Calculations on CrCS in Pmn2_1 (-1% [001] uniaxial strain) with DFT (LDA) yield a density of states within about 0.2 eV of the Fermi level of 0.636 states/eV per atom.
Calculations on TaNb2WRu2 in P4mm with SevenNet-l3i5 (machine-learned potential) yield a shear modulus (Hill average) of 28.70 GPa, a Young's modulus (Hill average) of 82.17 GPa, an elastic constant C11 of 214.7 GPa, an elastic constant C12 of 201.8 GPa, an elastic constant C13 of 182.9 GPa and an elastic constant C33 of 239.5 GPa.
Calculations on InAlMgO4 in R3m with PBEsol+U yield a theoretical smallest direct gap of 2.804 eV.
With HSE06@PBE, we obtain for AlB2N3 in C2/m a theoretical band gap of 4.44 eV.
With MACE-MPA-0 (machine-learned potential), we obtain for IrPtO4 in Pmmm a volume of 11.2 Å³ per atom.
Calculations on V3As2Se3 in P-62m with DFT (LDA) yield a net magnetic moment of 0.39 μB per atom.
With DFT (r2SCAN), we obtain for Ti4RuNi3Si4 in Pm a density of states within about 0.4 eV of the Fermi level of 0.647 states/eV per atom.
With MACE-MPA-0+D3(BJ) (machine-learned potential), we obtain for MoTeSe in R3m (biaxial ε∥ = +1%, (0001) plane) an energy relative to the unstrained cell of 1.953 meV/atom and a mean in-plane stress, positive in tension of 1.410 GPa.
With AM05, we obtain for CuTa in Cmcm (remark: doubtful) a mean Fermi velocity of 3.431 10⁵ m/s.
With HSE06@PBE, we obtain for HfGeO4 (hafnium germanate) in Pmn2_1 (biaxial ε∥ = +1.6%, (001) plane) a theoretical band gap of 5.61 eV.
With DFT-PBEsol, we obtain for TiPdSi2 in P2_1/m (P = 6 GPa) a density of states within about 0.2 eV of the Fermi level of 0.324 states/eV per atom.
Calculations on AgAuO in Cmme with hybrid DFT (HSE06) yield a theoretical band gap of 1.67 eV.